| formula | symmetry | theory | remark | direct-transition absorption onset at α = 1 × 10⁴ cm⁻¹ [eV] | computed absorption edge offset above Eg [eV] | direct-transition absorption onset at α = 10 × 10⁴ cm⁻¹ [eV] | α at 589 nm (direct transitions only) [per μm] | theoretical maximum power conversion efficiency of a 0.5 μm thick solar cell from direct absorption [%] |
|---|---|---|---|---|---|---|---|---|
| CaZnSi2O6 | C2/c | r²SCAN shifted to the HSE06 gap | - | 6.38 | 0.34 | 7.71 | 0.00 | 0.0 |
| ordered In1.5Al0.5O3 | R-3 | r²SCAN shifted to the HSE06 gap | - | 3.87 | 0.53 | 4.48 | 0.00 | 0.3 |
| C19H13ClN2 | P-1 | r²SCAN+rVV10 shifted to the HSE06 gap | - | 3.37 | 0.00 | 3.51 | 0.00 | 1.8 |
| NiNa2KO2 | I4/mmm | r²SCAN shifted to the HSE06 gap | - | 3.00 | 0.05 | 3.09 | 0.00 | 2.3 |
| MnBrCl | C2/m | r²SCAN+U+rVV10 shifted to the HSE06 gap | - | 4.89 | 0.40 | 5.67 | 0.00 | 0.0 |
| Mn4Co2MgO12 | C2 | r²SCAN+U+rVV10 shifted to the HSE06 gap | - | 3.48 | 0.24 | 3.87 | 0.00 | 1.3 |
| VScCsI6 | P312 | r²SCAN+U+rVV10 shifted to the HSE06 gap | - | 3.08 | 0.08 | 3.89 | 0.00 | 2.5 |
| Tm2Na2B2TeO10 | P21/c | r²SCAN shifted to the HSE06 gap | 4f levels left out | 5.58 | 0.50 | 5.97 | 0.00 | 0.0 |
| C2H4N6O2 | C2/c | r²SCAN+rVV10 shifted to the HSE06 gap | - | 2.85 | 0.05 | 2.95 | 0.00 | 6.1 |
| ordered Na0.5Li0.5PbBr3 | R3 | r²SCAN shifted to the HSE06 gap + SOC | - | 3.11 | 0.05 | 3.44 | 0.00 | 3.2 |
| LaCaTlCl6 | P-31c | r²SCAN shifted to the HSE06 gap + SOC | - | 5.57 | 0.36 | 5.93 | 0.00 | 0.0 |
| Dy2CeRb3S6 | C2/m | r²SCAN+rVV10 shifted to the HSE06 gap | 4f levels left out | 3.21 | 0.26 | 5.43 | 0.00 | 2.3 |
| GaInNiF6 | P312 | r²SCAN+U shifted to the HSE06 gap | - | 4.46 | 0.13 | 5.12 | 0.00 | 0.0 |
| CaCrO4 | I41/a | r²SCAN shifted to the HSE06 gap | - | 3.82 | 0.24 | 4.02 | 0.00 | 0.3 |
| CrAl3Mg2S8 | R-3m | r²SCAN shifted to the HSE06 gap | - | 3.36 | 0.31 | 3.67 | 0.00 | 1.8 |
| Ba2B6O13H4 | P21 | r²SCAN shifted to the HSE06 gap | - | 7.88 | 0.65 | 8.55 | 0.00 | 0.0 |
| Y2H2IBr3 | P3m1 | r²SCAN+rVV10 shifted to the HSE06 gap | - | 4.23 | 0.16 | 4.38 | 0.00 | 0.0 |
| Ti2Cu2La2Ra2O11 | P4/mmm | r²SCAN shifted to the HSE06 gap | - | 3.16 | 0.60 | 3.22 | 0.00 | 2.5 |
| SrMgF4 | Cmc21 | r²SCAN shifted to the HSE06 gap | - | 9.21 | 0.09 | 9.85 | 0.00 | 0.0 |
| ZrK2I2Br4 | C2/m | r²SCAN+rVV10 shifted to the HSE06 gap | - | 3.36 | 0.03 | 3.44 | 0.00 | 1.9 |
| KBrCl3 | P1 | r²SCAN+rVV10 shifted to the HSE06 gap | - | 3.78 | 0.18 | 3.88 | 0.00 | 0.4 |
| KSr3BiO6 | R-3c | r²SCAN shifted to the HSE06 gap | - | 3.47 | 0.25 | 3.95 | 0.00 | 1.5 |
| Cr2BaO4 | Pmmn | r²SCAN+U shifted to the HSE06 gap | - | 4.36 | 0.55 | 4.91 | 0.00 | 0.0 |
| FeHCl4 | P21/m | r²SCAN+U+rVV10 shifted to the HSE06 gap | - | 3.33 | 0.06 | 3.56 | 0.00 | 2.1 |